CsRbPd2F6 in P63/mmc, No. 194 / r2SCAN+rVV10 / volume 16.9 Å³ per atom
RuBe in Pm-3m / DFT (r2SCAN) / volume 10.6 Å³ per atom
CsRbKTe3 in Amm2, No. 38 / r2SCAN+rVV10 / volume 46.9 Å³ per atom
BaMgAsH in P63mc, No. 186 / DFT (r2SCAN) / volume 24.4 Å³ per atom
Li4BeO2(O2) in Cmcm, No. 63 / hybrid DFT (HSE06) / volume 8.2 Å³ per atom
SrIn2Ta2O7 in C2/m, No. 12 / r2SCAN+rVV10 / volume 14.3 Å³ per atom
Zn2(BO3)(OH) in P21, No. 4 / DFT (r2SCAN) / volume 11.8 Å³ per atom
MnTa3O6 in Immm, No. 71 / r2SCAN+U / volume 11.7 Å³ per atom
LiNi3Si in R3m, No. 160 / DFT (LDA) / volume 10.0 Å³ per atom
NaBiSnS4 in P2/c, No. 13 / DFT (r2SCAN) / volume 25.4 Å³ per atom
VRuP in Pnma, No. 62 / DFT (r2SCAN) / volume 13.2 Å³ per atom
BeCN2 in Pc / DFT (r2SCAN) / volume 9.3 Å³ per atom